First-principles data

hybrid DFT (HSE06) run on LiSr3RuO6 (R-3c) finished: computed bandgap = 2.93 eV
hybrid DFT (HSE06) run on BaMgP2O7 (No. 14) finished: computed bandgap = 7.29 eV
hybrid DFT (HSE06) run on La2NiPdGe2 (No. 187) finished: computed bandgap = 0.00 eV
hybrid DFT (HSE06) run on C10H9BrN2O3 (No. 2) finished: computed bandgap = 2.88 eV
DFT (r2SCAN) run on NaPt2Se3 (No. 186) finished: computed bandgap = 1.18 eV
r2SCAN+rVV10 run on Cs3Ce2YS6 (No. 12) finished: computed bandgap = 0.60 eV
hybrid DFT (HSE06) run on Tl3NdPm2Te6 (No. 12) (remark: 4f levels left out) finished: computed bandgap = 0.92 eV
hybrid DFT (HSE06) run on Ca2CoIrO6 (No. 14) finished: computed bandgap = 1.49 eV
hybrid DFT (HSE06) run on MnTaO5 (Pnma) finished: computed bandgap = 2.86 eV
r2SCAN+rVV10 run on LiYIn2Cl6 (No. 14) finished: computed bandgap = 3.63 eV
hybrid DFT (HSE06) run on CsPaBr4 (No. 12) finished: computed bandgap = 0.91 eV
hybrid DFT (HSE06) run on Rb2PbPdBr6 (No. 225) finished: computed bandgap = 1.00 eV
DFT (r2SCAN) run on Sr2NpO4 (Pbam) finished: computed bandgap = 1.16 eV
hybrid DFT (HSE06) run on AgAsS2 (Cc) finished: computed bandgap = 2.02 eV [experimental value: AgAsS2 (phase not stated): band gap 2.11 eV (295 K, indirect, polarization parallel to crystal axis, indirect absorption edge)]
hybrid DFT (HSE06) run on RbCeBr5 (No. 15) finished: computed bandgap = 2.30 eV
hybrid DFT (HSE06) run on Tl2PdF8 (No. 12) finished: computed bandgap = 1.80 eV
r2SCAN+U run on K3V2MoO8 (No. 164) finished: computed bandgap = 2.15 eV
DFT (r2SCAN) run on CsRb2PaO4 (C2/m) finished: computed bandgap = 3.34 eV
hybrid DFT (HSE06) run on Pb2MgUO6 (P21/c) finished: computed bandgap = 2.77 eV
hybrid DFT (HSE06) run on TlAgBe2F6 (C2/c) finished: computed bandgap = 5.24 eV
r2SCAN+rVV10 run on RbCuMgS2 (No. 67) finished: computed bandgap = 2.49 eV
hybrid DFT (HSE06) run on La4YN4 (C2/m) finished: computed bandgap = 0.00 eV
r2SCAN+U run on CaAgMnCl6 (No. 163) finished: computed bandgap = 0.00 eV
hybrid DFT (HSE06) run on K2TeOF4 (No. 63) finished: computed bandgap = 6.46 eV